Simulation summary

formula; symmetry; system; theory; remark; substitution energy E_sub [eV]
AsPSc₂; R-3m, No. 166; Se_P, 1 of 13 replaced; PET-MAD-S 1.6 (machine-learned potential); -; -0.77
A15 Mo₃Sn; -; Pb_Sn, 1 of 8 replaced; r2SCAN+rVV10+SOC; doubtful: it includes the strain energy of another functional's geometry; 1.47
CCr₃Ge; Cmcm, No. 63; Si_Ge, 1 of 6 replaced; MACE-MPA-0 (machine-learned potential); -; -0.51
Se₈Sn₂TaV; P2/m, No. 10; Sb_Se (next to 1 Sn and 2 Ta), 1 of 16 replaced; rVV10; -; 0.87
tetragonal CdCu₂GeSe₄; -; Ag_Cu, 1 of 8 replaced; vdW-DF3-opt2; doubtful: it includes the strain energy of another functional's geometry; 0.29
AsGe₃P₂; C2/m, No. 12; Al_Ge (next to 1 Ge and 3 P), 1 of 18 replaced; r2SCAN+D3(BJ); -; -0.42
GeSi₅Sn₆; Pm, No. 6; Ga_Si (site 3 of 5), 1 of 10 replaced; MACE-MPA-0 (machine-learned potential); -; -0.10
PbSeSnTe; R-3m, No. 166; S_Te (next to 6 Sn), 1 of 8 replaced; PET-OMAD-S (machine-learned potential); -; -0.12
C₂In₂TaTi₃; P3m1, No. 156; Nb_Ta, 1 of 4 replaced; hybrid DFT (HSE06); doubtful: it includes the strain energy of another functional's geometry; -0.06
C₄SiTi₂W; P3m1, No. 156; Ta_W, 1 of 4 replaced; MS-B86bl; doubtful: it includes the strain energy of another functional's geometry; -1.42
Cu5ZnO8; I-4m2; Cd substituting for Cu (4-fold site), 1 in 10; DFT (r2SCAN); doubtful: it includes the strain energy of another functional's geometry; -0.98
3R-AgInO₂; -; Ca_In, 1 of 7 replaced; r2SCAN+D3(BJ)-ATM; -; -1.50
CdIn₂Se₄; I4₁/amd, No. 141; Pb_In, 1 of 8 replaced; DFT (PBEsol); -; 1.03
B20 AlPt; P2₁3, No. 198; Ga_Pt, 1 of 16 replaced; DFT (r2SCAN); -; 2.48
O₄Sn₃; P2₁/c, No. 14; Pb_Sn (3-fold site), 1 of 12 replaced; optB88-vdW; doubtful: it includes the strain energy of another functional's geometry; 0.42
La₅SnZn₂; I4/mcm, No. 140; Cu_Zn, 1 of 8 replaced; DFT (PBEsol); -; 0.31
AlCuPt₂; P4/mmm, No. 123; Fe_Al, 1 of 8 replaced; r2SCAN+rVV10; -; 1.86
Ca₂Pt₄Si₃Zn; P-4m2, No. 115; Ag_Pt (site 2 of 3), 1 of 16 replaced; r2SCAN+SOC; doubtful: it includes the strain energy of another functional's geometry; 1.63
As₇GaIn₆; P1, No. 1; Te_As (site 3 of 4), 1 of 14 replaced; N12; doubtful; 0.34
Co₇Nb₃Ta₃; R3m, No. 160; Sn_Ta (16-fold site), 1 of 12 replaced; DFT (r2SCAN); -; 0.36
La₅Ru₂; P-1, No. 2; Au_Ru, 1 of 8 replaced; BEEF-vdW; doubtful: it includes the strain energy of another functional's geometry; -0.73
Fe₈ScTi₃; R3m, No. 160; Mo_Fe (site 1 of 4), 1 of 24 replaced; PET-OMat-S (machine-learned potential); -; 1.01
BiRbSn; P6₃mc, No. 186; Ga_Sn, 1 of 8 replaced; DFT (PBEsol); doubtful; 0.54
wurtz-stannite Ag₂CdS₄Si; -; Mg_Ag, 1 of 8 replaced; r2SCAN+rVV10; -; -0.88
Co₃U; C2/m, No. 12; Fe_Co (site 1 of 3), 1 of 27 replaced; PET-OMat-S (machine-learned potential); -; 0.11
Al₅CuZr₂; Pbam, No. 55; Hf_Zr, 1 of 8 replaced; DFT (PBEsol); -; 0.35
S₃Sr₂Zn; Pnma, No. 62; As_S (site 2 of 3), 1 of 24 replaced; DFT (r2SCAN); -; 3.19
GdMnSi; P4/nmm, No. 129; Ge_Si, 1 of 8 replaced; hybrid DFT (HSE06); doubtful: it includes the strain energy of another functional's geometry; -0.20
Ba₃O₉SrTa₂; P-3m1, No. 164; Zn_Ta, 1 of 4 replaced; DFT (PBEsol); -; 11.06
Cd₄SSe₃; Pmn2₁, No. 31; Sb_Se (site 1 of 2), 1 of 12 replaced; hybrid DFT (HSE06); doubtful: it includes the strain energy of another functional's geometry; 2.58
FeNiO₄Sn; Imma, No. 74; Bi_Fe, 1 of 4 replaced; optPBE-vdW; doubtful: it includes the strain energy of another functional's geometry; 1.19
Mg3RhPd2Ga3; P-62m; Cu substituting for Mg, 1 in 9; r2SCAN+SOC; doubtful: it includes the strain energy of another functional's geometry; 0.93